DFT results

[PBEsol] ordered Ba0.5Sr0.5GeO3 in Fm-3m: volume = 11.5 A^3/atom
[r2SCAN+D3(BJ)] SrPdO3 in C2/m, +1% biaxial strain in the (010) plane: mean electronic dielectric constant ε∞ = 5.491, isotropically averaged refractive index n(λ → ∞) = 2.343
[r2SCAN+rVV10] CdTiSeO6 in P312: volume = 11.4 A^3/atom
[PBEsol] Zn5S2SeTe2 in R3m: volume = 23.2 A^3/atom
[PBEsol] Ge3C in Imm2: volume = 16.9 A^3/atom
[vdW-DF3-opt2] HfTi2Zn3 in P4/mmm: lowest ω_opt(Γ) (< 0 if imaginary) = 94.66 1/cm
[PBEsol] GaAl2N3 in I-4m2, at 1.5 GPa: lowest ω_opt(Γ) (< 0 if imaginary) = 210.8 1/cm, Tr(κL)/3 at 300 K = 124.1 W m-1 K-1, phonon thermal conductivity perpendicular to the c-axis at 300 K = 148.7 W m-1 K-1, average κL at 300 K (isotopically pure) = 130.0 W m-1 K-1
[LDA] CuPt-type In0.5Ga0.5P: volume = 22.3 A^3/atom
[LDA] Ba2AgSb in R3m: ΔHf = -0.55 eV atom⁻¹
[LDA] InAlB2P4 in Pmm2, at 2.5 GPa: volume = 15.9 A^3/atom
[PBEsol] NbRu2 in P-6m2: lowest ω_opt(Γ) (< 0 if imaginary) = 31.26 1/cm
[r2SCAN] sodium lanthanum disulfide (NaLaS2) in R-3m: static relative permittivity = 13.8
[PBEsol] InAgSeTe in R-3m: ΔHf = -0.23 eV atom⁻¹
[r2SCAN] TaVSiC3 in P3m1: density of states N(E) averaged over approximately EF ± 0.2 eV = 0.456 states/eV per atom
[PBEsol+D3(BJ)] Ga2BiPO8 in Cmmm (remark: doubtful: it includes the strain energy of another functional's geometry): ΔHf = -1.61 eV atom⁻¹
[PBEsol] Y2Se3 in C2/m, +1.5% biaxial strain in the (001) plane: E_strained − E_unstrained = 3.364 meV/atom, average in-plane normal stress (+ tensile, − compressive) = 1.268 GPa